LaCuSn2 (Cmcm) by PBEsol -> computed VBM–CBM gap 0.0 eV
Pt3Ni2CuAl6 (Cmmm), -2.25% biaxial strain in the (001) plane by r2SCAN -> cell parameter a 5.655 Å, unit cell dimension b 17.08 Å, unit-cell edge length c 3.302 Å, mass per unit volume 9.665 g cm⁻³, mean nearest-neighbour (NN) spacing 2.582 Å, shortest Ni–neighbor distance in the first coordination shell 2.561 Å